Compound  Symmetry  Case  Functional  Remark  Result
ordered In0.5Ga0.5S0.25Se0.75  No. 156  Pd dopant on an In site (Pd_In) (next to 1 Ga and 3 Se), 1/8 substitution  DFT (PBE)  -  computed electronic gap between occupied and empty levels 0.000 eV
La3CuGeSe7  No. 173  neutral antisite Ge on the Se sublattice (Ge_Se) (site 2 of 3), 24-atom supercell  DFT (PBE)  doubtful: the moment doesn't fit the electron count, so bands are partly filled on this k-mesh  computed electronic gap between occupied and empty levels 0.000 eV
In2Ga4As5Sb  P3m1  -  r2SCANh  doubtful: the step to a band edge, which was taken from another method's bands, may not hold here  computed electronic gap between occupied and empty levels 0.072 eV
lithium aluminum disulfide  No. 156  Sn dopant on an Al site (Sn_Al), 1/9 substitution  r2SCAN0  -  computed electronic gap between occupied and empty levels 1.700 eV; M_tot per cell 1 Bohr magnetons; largest local magnetic moment (spin contribution) 0.242 Bohr magnetons
GaGe8Si3  P1  close pair  DFT (PBE)  -  computed electronic gap between occupied and empty levels 0.000 eV
ordered W0.25Mo0.75Te2  No. 25  neutral Mo vacancy (V_Mo) (site 1 of 3), 24-atom supercell  rVV10  -  computed electronic gap between occupied and empty levels 0.000 eV
GaAl2Sb2As  No. 156  neutral antisite As on the Al sublattice (As_Al) (next to 1 As and 3 Sb), 24-atom supercell  MS2  -  computed electronic gap between occupied and empty levels 0.000 eV
ordered Ge1.5Si1.5N4  No. 6  neutral Ge vacancy (V_Ge) (site 1 of 3), 28-atom supercell  PBE0  doubtful: the result may have an error that comes from the set-up or the analysis  computed electronic gap between occupied and empty levels 0.000 eV